Compound	Space group	experiment	Functional	Formation enthalpy [eV/atom]
rhombohedral BiNiO$_3$ (bismuth nickelate)	R3c, No. 161	-	r²SCAN+U	-1.15
tetragonal Cs$_2$Cu$_2$TiSe$_4$ (cesium copper titanium selenide)	P4$_2$/mcm, No. 132	-	GGA-PBE	-0.98
FeTi2O4	C2/c	-	r²SCAN+U	-2.68
monoclinic Ca$_2$MgSi$_2$O$_7$ (dicalcium magnesium disilicate)	P2$_1$/c, No. 14	Ca2MgSi2O7 (akermanite, P-421m): formation enthalpy = -902.3 kcal/mol (single crystal, 298 K)	HSE06 hybrid DFT	-3.07
orthorhombic Th$_6$FeGe$_3$ (thorium iron germanide)	Immm, No. 71	-	r2SCAN meta-GGA	-0.48
Mn2TiRuO6	P-1	-	r²SCAN+U	-2.18
tetragonal Tm-Mg-Sn compound TmMgSn	I4/mmm, No. 139	-	r2SCAN meta-GGA	-0.62
PdO2	Pnnm	-	GGA-PBE	-0.34
trigonal BaSr$_2$As$_2$ (barium strontium arsenide)	P-3m1, No. 164	-	r2SCAN meta-GGA	-1.35
rhombohedral Ni$_3$Si(BO$_3$)$_2$(CO$_3$)$_2$	R-3, No. 148	-	r2SCAN meta-GGA	-1.89
orthorhombic BaB$_2$O$_4$ (BBO)	Imma, No. 74	-	r2SCAN meta-GGA	-2.84
monoclinic Sr$_3$Fe$_4$CrO$_{12}$ (strontium iron chromium oxide)	C2, No. 5	-	r²SCAN+U	-2.23
tetragonal TlAgF$_4$ (thallium silver fluoride)	I-4m2, No. 119	-	GGA-PBE	-1.50
Na2FeTiO4	P2/m	-	r2SCAN meta-GGA	-2.30
cubic Eu-Pd-Cu compound Eu$_2$Pd$_6$Cu	Fm-3m, No. 225	-	r2SCAN meta-GGA	-0.48
thortveitite-type Ca2As2O7	C2/m	-	r²SCAN+rVV10	-2.31
CuCo4GaSe6	C222	-	r2SCAN meta-GGA	-0.40
MnP-type vanadium monosulfide	-	VS (phase not stated): formation enthalpy = -188 kJ/mol (298 K)	GGA-PBE	-0.91
orthorhombic Mg$_3$CrN$_4$ (magnesium chromium nitride)	Pmn2$_1$, No. 31	-	r2SCAN meta-GGA	-0.88
Y2Ni3B6	Cmmm	-	GGA-PBE	-0.57
NaLi5YSb3	P63mc	-	HSE06 hybrid DFT	-0.79
cubic Li$_2$CuAs (lithium copper arsenide)	F-43m, No. 216	-	r2SCAN meta-GGA	-0.54
rhombohedral AgSn$_2$As$_2$ (silver tin arsenide)	R-3m, No. 166	-	r2SCAN meta-GGA	0.04
rhombohedral LiNb$_4$S$_8$ (lithium niobium sulfide)	R3m, No. 160	-	r2SCAN meta-GGA	-1.32